Simulation summary

According to rev-vdW-DF2 with HSE06 band edges, Cd on C's site in C (Fd-3m) (with the pure elements as reservoirs) (remark: not converged with the cell's size; not checked against measurements) has a formation energy with Fermi level in mid gap of 15.37 eV and a most stable charge with Fermi level in mid gap of -1 e.
At the r2SCAN with a full core hole level, an O atom (neighbours Ga at 1.79 Å (which has 4 O), Zn at 1.94 Å (4 O), Zn at 2.05 Å (4 O)) in amorphous InGaZnO_x (In/Ga/Zn molar ratio 3/1/2) (sample 4, generated by quenching, no defect introduced, smeared by 1 eV, energy axis anchored to the peak position measured for ZnO) (remark: such values missed their lab check; a learned potential made the glass) shows an onset of the O K-edge absorption (where the cross-section reaches 0.25 Mb) of 532.22 eV, a centroid of the O K-edge absorption (over 528 to 548 eV) of 538.64 eV, a peak energy of the O K-edge absorption (1st of 2 peaks) of 534.2 eV and a peak energy of the O K-edge absorption (2nd of 2 peaks) of 536.3 eV.
According to DFT (r2SCAN), an In atom (bonded to 6 O; 2.56 Å from the defect) at interstitial H (charge -1; as a hydroxyl; nearest metals In at 2.3 Å, Zn at 2.4 Å, In at 2.6 Å, In at 2.7 Å and In at 3.4 Å) in amorphous InGaZnO_x (In/Ga/Zn molar ratio 4/1/1) (remark: such values missed their lab check, which had only other elements; a learned potential made the glass; it may ionize in a larger cell; metals trap two of the electrons, and in HSE06 such forms are almost never as stable as charge +1; includes a lasting rearrangement of the glass; the sign means little, as η is near 1) has a quadrupole coupling C_Q of ¹¹⁵In of 235 MHz and a field-gradient asymmetry η of 0.90.
At the harmonic transition-state theory on r2SCAN+rVV10//rev-vdW-DF2 level, the conversion of adsorbed MoO2F2 and adsorbed silicon into adsorbed MoO2F and adsorbed SiF on Mo(110) (remark: the same calculation in rev-vdW-DF2 missed its lab check on barriers) shows a log10 of the forward rate constant in s⁻¹ (200 °C, per site at unit coverages) of 7.6, a log10 of the forward rate constant in s⁻¹ (300 °C, per site at unit coverages) of 8.5, a log10 of the forward rate constant in s⁻¹ (400 °C, per site at unit coverages) of 9.1 and a log10 of the backward rate constant in s⁻¹ (300 °C, per site at unit coverages) of 3.1.
According to scalar-relativistic CCSD(T), an isolated Tc⁰–Sb⁰ atom pair (lowest-energy state found, with respect to the isolated atoms) (remark: not checked against measurements; less sure, as one determinant describes the pair poorly) has an interaction energy (1.4 Å apart) of 48.17 eV and an interaction energy (1.5 Å apart) of 31.54 eV.
According to DD-r2SCAN, substitutional platinum adjacent to substitutional tin (Pt_Si–Sn_Si) in diamond cubic elemental silicon (total magnetic moment 1 μB for q = +1 and 0 μB for q = 0) (remark: the spin is unsure; such values missed their lab check) has an emission width at 0 K (electron capture at charge +1) of 0.11 eV and an emission width at 0 K (hole capture at charge 0) of 0.10 eV.
According to r2SCAN ΔSCF on r2SCAN+rVV10 geometries, a surface Cu atom (bonded to 9 Cu, and to N of the adsorbate; 0.2 Å above the adsorbate-free surface's top heavy atom) beside intact adsorbed HNMe2 on adsorbate-free Cu(111) (surface coverage 1.14 nm⁻²) (remark: its lab check passed, but had no case like this) has a core-level Cu 2p3/2 binding energy (from the Fermi level, calibrated to one measured line) of 932.48 eV, a core-level Cu 2p3/2 binding-energy shift (relative to the substrate's own line) of -0.33 eV, an initial-state part of the Cu 2p3/2 shift (relative to the substrate's own line) of -0.23 eV and a final-state (screening) part of the Cu 2p3/2 shift (relative to the substrate's own line) of -0.10 eV.
At the LAK on r2SCAN geometries level, a Ga atom (bonded to 4 O; 3.54 Å from the defect) at interstitial H (charge -1; as a hydroxyl; nearest metals Ga at 2.4 Å, Zn at 2.6 Å, In at 3.0 Å, Ga at 3.1 Å and Zn at 3.3 Å) in amorphous InGaZnO_x (In/Ga/Zn molar ratio 1/3/2) (remark: such values missed their lab check; a learned potential made the glass; metals trap two of the electrons, and in HSE06 such forms are almost never as stable as charge +1; includes a lasting rearrangement of the glass) shows a quadrupole coupling C_Q of ⁷¹Ga of 12.6 MHz.
At the r2SCAN+rVV10 level, tin-doped tetragonal-phase Hf0.5Zr0.5O2 (P42/nmc), doping level 6.25% of cation sites (lattice-matched to the polar phase's (001) plane under -2% biaxial strain, own minimum-energy orientation, cation disorder from a single Hf15Zr15Sn2O64 SQS) (remark: the tetragonal cell is distorted, and is tetragonal only on average) shows a mean Born effective charge of Sn of 4.40 e, a mean Born effective charge of Hf of 5.24 e, a mean Born effective charge of Zr of 5.37 e and a mean Born effective charge of O of -2.63 e.
At the one-shot HSE06 on r2SCAN+rVV10 orbitals and geometries level, an isolated AlN(100) slab of 8 cation planes built from the B1 (Fm-3m) phase (no adsorbates) (remark: not checked against measurements; the k-mesh can miss a band edge) shows an ionisation energy (mean of both faces) of 5.47 eV, an electron affinity (mean of both faces) of 1.05 eV and a calculated band gap (counting any surface states) of 4.42 eV.
According to ωB97M-V//ωB97X-D3(BJ), gaseous Ir(acac)(C2H4)⁻ (anion of: (acetylacetonato)(ethylene)iridium) has a ground-state spin multiplicity of 2.
According to r2SCAN+rVV10, the RP-type layered perovskite Sr4Ti3O10 ((001) film at -2% biaxial strain, space group Cmce) (remark: not checked against measurements) has a strain energy relative to the stress-free cell of 173.7 meV per formula unit and a mean in-plane stress (positive if tensile) of -6.6 GPa.
At the HSE06 on r2SCAN geometries level, an O atom (bonded to 4 Zn; 3.91 Å from the defect) at interstitial H (charge -1; as H on metal; nearest metals Ga at 1.5 Å, Zn at 2.2 Å, Zn at 2.3 Å, Zn at 2.9 Å and Zn at 3.4 Å) in amorphous Ga-Zn oxide (Ga:Zn = 1:2) (remark: such values missed their lab check; a learned potential made the glass; usually not the lowest form at this charge) shows a quadrupole coupling C_Q of ¹⁷O of 1.97 MHz.
According to PBEsol ΔSCF on r2SCAN+rVV10 geometries, an O atom (in a molecule with no bond to the surface; bonded to H and C; donating an H bond to O) of intact adsorbed acetylacetone (enol) on a-SiO2 (4.1 OH/nm²) (surface coverage 0.69 nm⁻²) (remark: its lab check passed, but had no case like this; one small patch, and a learned potential made the glass; the surface is metastable, as it has a lower form) has a core-level O 1s binding energy (from the vacuum level of the adsorbate-free surface, calibrated to one measured line) of 538.76 eV and a core-level O 1s binding-energy shift (relative to the substrate's own line) of 0.60 eV.
At the one-shot HSE06 on r2SCAN+rVV10 orbitals and geometries level, a T-phase (P42/nmc) HfO2 (001) film with 6 layers of metal ions and vacuum on both sides (Miller indices referred to a 3.6 × 3.6 × 5.2 Å cell, under +1.5% biaxial strain, clean surfaces) (remark: not checked against measurements; it may have no barrier to the lower form; only metastable) shows a surface energy (mean of both faces, relative to the equally strained crystal) of 1.19 J/m2 and an energy relative to the bulk monoclinic (P21/c) phase without strain of 508.3 meV per cation.
According to CCSD(T)//ωB97X-D3(BJ), the gas-phase ion-pair formation e⁻ + GaMe2(OMe) → GaMe2⁺ + OCH3⁻ + e⁻ (remark: not checked against measurements) has a thermochemical threshold energy at 0 K of 8.63 eV.
According to rev-vdW-DF2, CH adsorbed on the Rh(111) surface precovered with 2.0 × 10^14 CN/cm² (slab area 1.01 × 10⁻¹⁴ cm² per cell) has a net Bader charge on the adsorbate of -0.26 e, a work function change on adsorption of -0.16 eV and a highest harmonic wavenumber of the adsorbate of 2961 cm-1.
According to LAK on r2SCAN geometries, an O atom (bonded to 3 In and 1 Ga; 2.65 Å from the defect) at interstitial H (charge -1; as H on metal; nearest metals Ga at 1.6 Å, In at 2.5 Å, In at 2.8 Å, In at 3.1 Å and Ga at 3.2 Å) in a-InGaZnO4 (remark: such values missed their lab check; a learned potential made the glass; usually not the lowest form at this charge) has a quadrupole coupling C_Q of ¹⁷O of 1.88 MHz.
At the DFT (LDA) level, LaGaO3 perovskite (SG Pnma, relaxed to σij = 0, pseudocubic a ≤ b ≤ c, one domain, 0 K, fixed strain) shows a static permittivity along a of 24.5, a static permittivity along b of 26.6 and a static permittivity along c of 26.6.
At the r2SCAN+rVV10 level, the NH2/β-Ga2O3(010) adsorption system, bare surface (adsorbed as the whole molecule, 0.73 per square nanometre) (remark: not checked against measurements; the gap nearly closes, so it's sensitive to the cell and method; the surface is metastable, as it has a lower form) shows an adsorption energy (negative if bound) of -3.02 eV.
According to r2SCAN with half a core hole, the mean spectrum of 8 random O atoms in amorphous In-Ga oxide (In:Ga = 3:1) (defect-free, quenched sample 1, 1 eV broadening, energy scale calibrated to ZnO's measured peak) (remark: not checked against measurements; a learned potential made the glass) has a peak cross-section of the O K-edge absorption (1st of 2 peaks) of 0.99 Mb and a peak cross-section of the O K-edge absorption (2nd of 2 peaks) of 0.93 Mb.
At the scalar-relativistic Hartree-Fock level, an isolated pair of neutral W and Os atoms (lowest electronic state found, head-on collision, by centre-of-mass energy) (remark: not checked against measurements; lacks spin-orbit coupling, which matters here) shows a distance of closest approach (at 3 eV) of 1.933 Å, a distance of closest approach (at 10 eV) of 1.675 Å, a distance of closest approach (at 30 eV) of 1.448 Å and a distance of closest approach (at 100 eV) of 1.206 Å.
At the RPBE on r2SCAN geometries level, cobalt diffusion by exchange with a vacancy in nickel monosilicide (Pnma) (at a Si lattice site with a paired Si vacancy, cell axes ordered b < a < c) (remark: not checked against measurements) shows a solute-vacancy binding energy (positive if they attract) of -0.20 eV.
According to RPBE//PBE0-D3(BJ), the gas-phase reaction BHCl2 → BCl2 + H (remark: not checked against measurements) has a reaction enthalpy at 298 K of 405.9 kJ/mol.
According to r2SCAN+rVV10, SiMe3(NHSiMe3) adsorbed on hydroxylated wurtzite ZnO(10-10), with 3.0 terminal OH, 3.0 bridging OH and 3.0 H2O per nm² (coverage 0.75 per nm², intact) has a deformation energy of the surface of 0.05 eV, a deformation energy of the adsorbate of 0.04 eV, an interaction energy of the deformed adsorbate and surface of -1.06 eV and a nonlocal dispersion term of the adsorption energy of -0.53 eV.
At the hybrid DFT (HSE06) level, interstitial O in beta-Si3N4 (P63/m) (neutral) shows a distance from O to N (the nearest N) of 1.49 Å, a stretching force constant between O and N (the nearest N) of 22.0 eV/Å², a distance from O to Si (the nearest Si) of 1.79 Å and a stretching force constant between O and Si (the nearest Si) of 8.5 eV/Å².
According to transition-state theory on optB88-vdW//r2SCAN+rVV10 (no better than guessing on published processes), the initial uptake of tricarbonyl(trimethylenemethane)ruthenium after the inhibitor thiophene (100 Pa; a full layer wherever it stays) on bare (100) face of TiN vs. amorphous SiO2 with 4.1 OH per nm² (partial pressure of the precursor: 10 Pa) (remark: r2SCAN+rVV10 missed its lab check on sticking probabilities; first steps on ideal surfaces, not a film's selectivity; one patch of a glass that a learned potential made; the limits are for a further step that takes 1 s or no time; the reference surface relaxed to a lower form; the slab has a lower form; this approach missed its lab check on selectivity) has a lower limit of log10 of the uptake rate on TiN(100) over that on SiO2 (150 °C) of 2.8, a lower limit of log10 of the uptake rate on TiN(100) over that on SiO2 (250 °C) of -0.2, a lower limit of log10 of the uptake rate on TiN(100) over that on SiO2 (350 °C) of -2.0, a upper limit of log10 of the uptake rate on TiN(100) over that on SiO2 (150 °C) of 4.6, a upper limit of log10 of the uptake rate on TiN(100) over that on SiO2 (250 °C) of 6.3 and a upper limit of log10 of the uptake rate on TiN(100) over that on SiO2 (350 °C) of 7.2.
According to r2SCAN molecular dynamics, one impact of a neutral 15 eV Ar atom on MoS2 (monolayer) (incident along the normal, aimed at a point 0.1 Å from the highest Mo atom, on a line that passes 1.77 Å from S at the top and 1.80 Å from S at the top, slab at 0 K) (remark: one trajectory, not a mean) has a kinetic energy of the atoms that stay (at the run's end, after 394 fs) of 3.52 eV, a gain in potential energy (at the run's end, after 394 fs) of 6.15 eV and an energy carried off by the damping that stands for the surrounding solid (at the run's end, after 394 fs) of 1.30 eV.
At the r2SCAN+rVV10 level, EtSH adsorbed on GaN(0001), with NH2 on three in four of the top Ga atoms and NH3 on the rest (adsorbed as the whole molecule, 0.95 per square nanometre) (remark: the slab has an unscreened polarization field) shows a net Bader charge on the adsorbate of -0.02 e and a vacuum level shift on adsorption of 0.18 eV.
According to CCSD(T)//ωB97X-D3(BJ), the gas-phase ion-pair formation e⁻ + Ru(CO)(CNMe) → Ru(CNMe)⁻ + CO⁺ + e⁻ (CNMe: methyl isocyanide) (remark: not checked against measurements; some of this molecule's thresholds have a large triples correction; a ground state's spin is unsure; spin-contaminated) has a thermochemical threshold energy at 0 K of 14.97 eV.
According to transition-state theory with Eckart tunneling on CCSD(T)//ωB97X-D3(BJ), the Al(CH2)(CH3)Cl + HCl abstraction channel of the gas-phase Cl + Al(CH3)2Cl reaction (remark: this method's rates of abstraction were about tenfold off measurements; in ωB97M-V at 300 °C it's limited by collisions, so only an upper bound; overstated, as the saddle lies below the reactants; the pair may be trapped as a complex) has a log10 of the rate constant in cm³ molecule⁻¹ s⁻¹ (100 °C, high-pressure limit) of -9.5, a log10 of the rate constant in cm³ molecule⁻¹ s⁻¹ (200 °C, high-pressure limit) of -9.6, a log10 of the rate constant in cm³ molecule⁻¹ s⁻¹ (300 °C, high-pressure limit) of -9.8 and a log10 of the rate constant in cm³ molecule⁻¹ s⁻¹ (400 °C, high-pressure limit) of -10.0.
At the B2GP-PLYP-D3(BJ)//ωB97X-D3(BJ) level, gaseous CI2 (name: diiodomethylene) shows an electronic energy of the triplet relative to the singlet of 0.33 eV.